DFT results

hafnium palladium silicide (HfPdSi) (Pnma, no. 62), (0 0 1) slab, 11.3 Å film
functional: PET-OMAD-S (machine-learned potential)
surface energy per unit area: 2.36 J/m^2

AgIn3As2Se2 (P-4m2, no. 115), V_Ag⁰ center, 32-atom cell, from the pure elements
functional: optB86b-vdW
remark: doubtful: it includes the strain energy of another functional's geometry
defect formation enthalpy ΔHf: 0.57 eV

Co3Zn (R-3m), (10-10) surface, 5.1 Å film
functional: HSEsol
magnetic moment: 1.44 μB per atom

TaPd9Sb2 (P4/mmm)
functional: DFT-HSE06
density of states N(E) averaged over approximately EF ± 0.4 eV: 0.395 states/eV per atom

titanium iron silicide (TiFeSi) (P-62m, no. 189), Ge_Si center (next to 3 Fe and 6 Ti), 1 in 9
functional: DFT-PBEsol
remark: doubtful: the average over energy may be far from the value at the Fermi level itself, and can even change the other way
density of states N(E) averaged over approximately EF ± 0.4 eV: 0.665 states/eV per atom
spin polarization around the Fermi energy: 32.56 %

magnesium boride (Mg2B) (C2/m, no. 12), P_B center, 1 in 18
functional: DFT-r2SCAN
ΔE_sub: 0.07 eV

scandium selenide (Sc5Se4) (I4/m, no. 87), V_Se⁰ center, 27-atom cell
functional: DFT (LDA)
density of states N(E) averaged over approximately EF ± 0.4 eV: 0.928 states/eV per atom

Sr-Ir-Rh compound Sr2IrRh3 (R-3m, no. 166)
functional: MS-B86bl
density of states N(E) averaged over approximately EF ± 0.4 eV: 1.071 states/eV per atom

In2Sb4Se4Te5 (Cm), sheet, 2 layers
functional: MGGAC
remark: doubtful
ionization potential: 5.59 eV

sodium nickel dioxide (P21/c, no. 14), (0 1 0) slab, 4.5 Å film
functional: DFT-HSE06
theoretical Eg: 0.69 eV

hafnium titanium molybdenum silicide (Hf2TiMoSi2) (P21/m, no. 11), (1 0 0) slab, 13.8 Å film
functional: HSE12s
remark: doubtful: it includes the strain energy of another functional's geometry
surface energy per unit area: 2.69 J/m^2

Ba2CaMoO6 (C2/m), (010) surface, 11.7 Å film
functional: DFT-PBEsol
ionization potential: 5.09 eV